Calculated properties

[DFT-r2SCAN] rhombohedral TiNbC2 in R-3m: average volume per atom = 10.7 Å^3/atom
[AM05] trigonal GaBNP in P3m1, +2.4% biaxial strain in the (0001) plane: calculated band gap = 0.37 eV